Computed values

With r2SCAN, we obtain for orthorhombic CaKO$_{6}$Ta$_{2}$ (Pmn2$_{1}$, No. 31) a spectral width of the transparent region above the lowest plasmon frequency of 3.03 eV, a width of the photon-energy range with indefinite permittivity of 0.00 eV, a chroma of 29, a color coordinate L* of 17, an a* (+ red, − green) of 19 and a b* color value (+ yellow, − blue) of -22.
With r2SCAN+U, we obtain for rhombohedral Mg$_{31}$NiO$_{32}$ (R$\bar{3}$m, No. 166) a heat of formation of -3.0 eV atom⁻¹.
Calculations on LiSiB (F-43m) with r2SCAN yield a heat of formation of -0.2 eV atom⁻¹.
Calculations on Nd2Bi (I4/mmm) with r2SCAN+rVV10 yield a crystal density of 8.69 g cm⁻³, a signed distance to the hull of all other phases (positive above) of -3 meV atom⁻¹ and an electronic DOS g(E$_{F}$) of 0.81 per eV per atom.
Calculations on trigonal CdGe$_{4}$SeTe$_{4}$ (P3m1, No. 156) with r2SCANh, of the electrons alone, at long wavelengths yield a refractive index anisotropy (Δn) of 0.884 and a refractive index (RI) of 4.444.
Calculations on the trigonal BaPr$_{2}$Se$_{3}$(10$\bar{1}$3) surface (P$\bar{3}$m1, No. 164) with r2SCAN+rVV10 yield a work function of 2.2 eV.
Calculations on CuBe2BS4 (Pmn21) with PBEsol yield a bulk modulus B of 110 GPa.
Calculations on the monoclinic C$_{3}$TiV$_{2}$(131) surface (C2/m, No. 12) with r2SCAN yield a surface energy σ of 1.5 J/m2.
Calculations on cubic Au$_{3}$TaTe$_{4}$ (P$\bar{4}$3m, No. 215) (temperature: 900, carriers: electrons, doping: 19) with r2SCAN yield an AMSET electron mobility along the second-best axis at 900 K of 3 cm²/(V s), a relative contribution of polar optical phonons to electron scattering in the pure crystal at 900 K of 86 %, an intrinsic electron–polar-phonon scattering rate at 900 K of 127.7 per ps, an AMSET carrier mobility at an n-type doping level of 10¹⁹ cm⁻³ and T = 900 K of 3 cm²/(V s), an electron conductivity σ$_{n}$ at 900 K (10¹⁹ electrons/cm³, AMSET) of 4 S/cm and an AMSET power factor at 900 K and optimal electron doping along the most favourable axis of 15.5 μW/(cm K²).
Calculations on the cubic NiY$_{2}$Zn(110) surface (Fm$\bar{3}$m, No. 225) (NM calculation) with r2SCAN yield a work function of 3.3 eV.
With r2SCAN+rVV10, from the optical spectrum, we obtain for monoclinic yttrium monocarbide (C2/m, No. 12) a ħω_p (Drude) of 2.94 eV.
With DD-RSH-CAM with spin-orbit coupling, we obtain for YAlTiO5 (C2/c) a computed bandgap of 6.2 eV.
Calculations on cubic Ag$_{4}$Hf$_{3}$S$_{8}$ (P2$_{1}$3, No. 198) (temperature: 300) with Boltzmann equation in r2SCAN yield an average frequency-normalised phonon broadening at 300 K at the r2SCAN level of 14.9 %.
Calculations on ZrGeSi (Cmcm) with r2SCAN yield a bulk modulus B of 124 GPa.
Calculations on AlB2-type niobium diboride with r2SCAN yield a cell volume per atom of 9 Å³/atom.
With r2SCAN+U, we obtain for GaVO4 (P-1) a heat of formation of -2.3 eV atom⁻¹.
Calculations on monoclinic dimolybdenum phosphide (P2$_{1}$/m, No. 11) with r2SCAN yield a crystal density of 8.29 g cm⁻³, a signed distance to the hull of all other phases (positive above) of 13 meV atom⁻¹ and an electronic DOS g(E$_{F}$) of 0.50 per eV per atom.
With r2SCAN, we obtain for the hexagonal ErHg$_{3}$(21$\bar{3}$0) surface (P6$_{3}$/mmc, No. 194) (remark: perhaps lowered by a distortion) a surface energy σ of 0.7 J/m2.
Calculations on Ca3La3In2 (R-3m) with r2SCAN yield a cell volume per atom of 33 Å³/atom.
Calculations on triclinic O$_{5}$SiV$_{2}$ (P$\bar{1}$, No. 2) with r2SCAN yield a bulk modulus B of 159 GPa.
Calculations on rhombohedral Ag$_{2}$GeMgTe$_{4}$ (R$\bar{3}$m, No. 166) with r2SCAN+rVV10 yield a bulk modulus B of 61 GPa.
Calculations on tetragonal FeNi$_{9}$ (P4/m, No. 83) with r2SCAN yield a crystal density of 9.11 g cm⁻³, a signed distance to the hull of all other phases (positive above) of 13 meV atom⁻¹, a cohesion energy of 4.70 eV atom⁻¹ and an electronic DOS g(E$_{F}$) of 1.01 per eV per atom.
With r2SCAN, we obtain for ScHfIr2BiTe (I-4) a cell volume per atom of 22 Å³/atom.
With Boltzmann equation in r2SCAN, we obtain for orthorhombic O$_{4}$SbSc (Cmmm, No. 65) (temperature: 300) a κ$_{l}$,avg (300 K, phonon BTE, r2SCAN) of 33.52 W/m-K, a lattice thermal conductivity along the least conductive direction at 300 K (BTE, r2SCAN) of 19.74 W/m-K, a max-to-min anisotropy ratio of the phonon thermal conductivity at 300 K from r²SCAN BTE calculations of 2.59, a r2SCAN Boltzmann-equation mean phonon linewidth relative to frequency at 300 K of 0.94 % and an off-diagonal share of the lattice thermal conductivity at 300 K from r2SCAN Boltzmann transport of 0.82 %.
Calculations on trigonal Li$_{8}$Sb (P$\bar{3}$m1, No. 164) with the Boltzmann equation for a metal (r2SCAN, scaled by Ziman's formula, with PBEsol's spin-orbit correction) yield a phonon-limited electrical resistivity at 77 K from the Ziman formula of 3.50 uOhm cm.
With Boltzmann equation in r2SCAN+U, we obtain for NiO (Fm-3m) (temperature: 300) (remark: without scattering by spins) an average lattice thermal conductivity at 300 K from the Boltzmann transport equation with r2SCAN+U of 41.89 W/m-K, a r2SCAN+U phonon thermal conductivity at 300 K in the direction of poorest heat conduction of 41.9 W/m-K and a ratio of maximum to minimum directional lattice thermal conductivity at 300 K from the Boltzmann transport equation with r2SCAN+U of 1.00. When it is measured, the thermal conductivity is 0.4 W/(cm K) (273 K).
With HSE06, we obtain for trigonal BaMgMn$_{2}$O$_{6}$ (P$\bar{3}$1m, No. 162) a computed bandgap of 4.0 eV.
With r2SCAN, we obtain for monoclinic N$_{18}$Sc$_{8}$Ti$_{9}$Zn (C2/m, No. 12) a cell volume per atom of 10 Å³/atom.
Calculations on the tetragonal MgNa$_{2}$S$_{4}$Si(100) surface (I$\bar{4}$2m, No. 121) with r2SCAN+rVV10 yield a surface energy σ of 0.4 J/m2.
Calculations on tetragonal Li$_{2}$Rh$_{2}$SbTlZr$_{2}$ (P$\bar{4}$m2, No. 115) with r2SCAN yield a modulus of elasticity in shear of 63 GPa and a Young's modulus E of 162 GPa.
With r2SCAN, we obtain for trigonal AlGa$_{2}$Pd$_{2}$ (P$\bar{3}$m1, No. 164) a charge-current spin polarization P$_{j}$ (majority spin positive) of 0.00 %, a smallest principal plasma frequency of 5.20 eV, a maximum plasma frequency over all directions of 6.15 eV, a product of bulk resistivity and electron mean free path of 14.5 10⁻¹⁶ Ω m², a ρ × λ (best axis) of 13.3 10⁻¹⁶ Ω m² and a ρλ along the worst axis of 17.7 10⁻¹⁶ Ω m².
Calculations on triclinic ClF$_{8}$P (P$\bar{1}$, No. 2) with r2SCAN+rVV10 yield a cell volume per atom of 13 Å³/atom.